Calculated properties

Within r²SCAN+rVV10, the reaction [C5H13O2Si]* + Mo(CO)6 → [C5H13O2Si]Mo(CO)5* + CO at a full inhibitor layer of trimethoxy(propyl)silane (bound by Si(nPr)(OMe)3 + H* → SiC5H13O2* + CH4O; 2.8 per nm²) on amorphous SiO$_{2}$ surface with an OH density of 4.1 nm⁻² (supercell area of 1.45 nm²) (remark: one patch of a glass that a learned potential made; the slab has a lower form) is found to have a net Bader charge of the reacting O atom at the TS of -1.42 e, a net Bader charge of the reacting Mo atom at the TS of 1.42 e and a net Bader charge of the reacting C atom at the TS of 1.16 e.
Within r²SCAN+rVV10, the reaction O-H* + HfCpCl3 → O-HfCl3* + CpH (HfCpCl3 = trichloro(cyclopentadienyl)hafnium) at a full inhibitor layer of bis(dimethylamino)dimethylsilane (bound by SiMe2(NMe2)2 + H* → SiC4H12N* + C2H7N; 1.7 per nm²) on amorphous HfO$_{2}$ surface with an OH density of 6.7 nm⁻² (supercell area of 1.19 nm²) (remark: one patch of a glass that a learned potential made) is found to have a net Bader charge of the reacting O atom at the TS of -1.26 e, a net Bader charge of the reacting H atom at the TS of 0.30 e, a net Bader charge of the reacting Hf atom at the TS of 2.47 e and a net Bader charge of the reacting C atom at the TS of -0.26 e.
The etch step *AlCl + *OH + HCl(g) → *AlCl-Cl + H2O(g) (HCl turning OH into H2O) on chlorinated α-Al2O3(0001), with 5.1 terminal Cl and 5.1 bridging OH per nm² (cell area 1.37 nm²) was studied in r²SCAN+rVV10, where its Bader charge of the reacting O at the TS equals -1.43 e, its Bader charge of the reacting Cl at the TS equals -0.68 e and its Bader charge of the reacting H at the TS equals 0.56 e.